DFT results

barberiite (NH₄BF₄) by r²SCAN+rVV10 => number of 2p electrons per nitrogen atom in filled states 4.2, normalized first moment of the occupied N 2p projected density of states about the VBM -4.64 eV, number of 1s electrons per hydrogen atom in filled states 0.4, normalized first moment of the occupied H 1s projected density of states about the VBM -4.88 eV, number of 2p electrons per boron atom in filled states 0.8, normalized first moment of the occupied B 2p projected density of states about the VBM -3.87 eV